Computed values

[r2SCAN+rVV10] (H3O)2SnF6·2H2O [P21/c]: formation enthalpy = -1.6 eV per atom
[r2SCAN+rVV10] triclinic C24H22O4 [P-1]: formation enthalpy = -0.2 eV per atom
[r2SCAN+rVV10] Cs3Sc2CrSe6 [C2/m]: formation enthalpy = -1.6 eV per atom
[DFT (r2SCAN)] monoclinic hafnium copper phosphide (Hf2CuP) [P21/m]: formation enthalpy = -0.9 eV per atom
[DFT (r2SCAN)] tetragonal silver bismuth molybdenum oxide (AgBiMo2O8) [I-4m2]: formation enthalpy = -1.7 eV per atom
[r2SCAN+rVV10] monoclinic SrSeHBr [C2/m]: formation enthalpy = -1.4 eV per atom
[DFT (r2SCAN)] tetragonal titanium palladium antimonide (TiPd12Sb3) [P4/mmm]: formation enthalpy = -0.4 eV per atom
[r2SCAN+rVV10] rhombohedral rubidium dysprosium neptunium sulfide (Rb3Dy3NpS8) [R-3m]: formation enthalpy = -2.1 eV per atom
[DFT (r2SCAN)] orthorhombic Ag2ClF2 [Fddd]: formation enthalpy = -1.0 eV per atom
[DFT (r2SCAN)] Ca5Al2Sb [I4/mcm]: formation enthalpy = -0.5 eV per atom
[DFT (r2SCAN)] Nb3ZnC2 [P63/mmc]: formation enthalpy = -0.5 eV per atom
[DFT (r2SCAN)] tetragonal Nb-Cr-Mn compound Nb5Cr4Mn [P4/mmm]: formation enthalpy = 0.1 eV per atom
[r2SCAN+rVV10] monoclinic bismuth gold fluoride (BiAuF8) [P21/m]: formation enthalpy = -1.7 eV per atom
[DFT (r2SCAN)] monoclinic Ta6AlC3S6 [C2/m]: formation enthalpy = -1.0 eV per atom
[DFT (r2SCAN)] tetragonal lanthanum nickel gold germanide (LaNiAuGe2) [I-4m2]: formation enthalpy = -0.6 eV per atom
[r2SCAN+rVV10] AsSAt [P21/c]: formation enthalpy = -0.1 eV per atom